Task: estimate the DFT (r2SCAN) result for PbSi4C5 (R3m) (-1.2% (0001) biaxial strain).
Answer: CBM effective mass 0.38 m₀

Task: estimate the DFT-PBEsol result for ordered In0.5Ga0.5AlO3 (Cm) (+0.75% (010) biaxial strain).
Answer: CBM effective mass 0.29 m₀

Task: estimate the optB88-vdW result for ordered In0.4Ga0.2Al0.4P (Cm) (+1.5% (100) biaxial strain) (remark: doubtful).
Answer: CBM effective mass 0.44 m₀

Q: What does PBEsol+U give for ordered Ge0.5Si0.5O2 (C2)?
A: The CBM effective mass is 0.60 m₀.

Q: What does DFT-PBE give for SnSiO4 (P21) (+3% biaxial strain in the (001) plane)?
A: The CBM effective mass is 0.63 m₀.

Task: estimate the DFT-PBE result for a sheet of In5GaTe2Se4.
Answer: CBM effective mass 0.17 m₀

Task: estimate the PBE+D3(BJ) result for BaPbSn2O6 (Amm2) (+1% (001) biaxial strain).
Answer: CBM effective mass 0.23 m₀

Task: estimate the DFT-PBEsol result for CdSnO3 (cadmium metastannate) (R32) (+3% biaxial strain in (0001), no Poisson relaxation) (remark: doubtful: the gap is so narrow that the bands may be inverted).
Answer: CBM effective mass 0.12 m₀

Q: What does DFT-PBE give for ScNbO4 (scandium orthoniobate) (P2_1) (keeping the YNbO4 lattice)?
A: The CBM effective mass is 2.23 m₀.

Task: estimate the mBJ result for ordered Mg0.375Cd0.625O (Pm).
Answer: CBM effective mass 0.40 m₀

Task: estimate the DFT-PBEsol result for ordered Ba0.5Ca0.5TiO3 (Fm-3m) (keeping the BaSrTi2O6 lattice).
Answer: CBM effective mass 0.56 m₀

Task: estimate the GLLB-SC result for a two-dimensional (2D) nanosheet of ordered MoS0.5Se1.5 (both in-plane lattice constants changed by +1.6%).
Answer: CBM effective mass 0.42 m₀

Task: estimate the revPBE result for 4H-carborundum.
Answer: CBM effective mass 0.35 m₀
In experiments on it, the electron mass is 0.36 m_e (4H, 300 K).

Task: estimate the mBJ result for TiGeSiO6 (P2) (remark: doubtful).
Answer: CBM effective mass 5.59 m₀

Task: estimate the DFT (r2SCAN) result for PbAl2ZrO6 (R32).
Answer: CBM effective mass 1.34 m₀

Q: What does DFT (LDA) give for ordered Ge1.5Si1.5N4 (C2)?
A: The CBM effective mass is 0.35 m₀.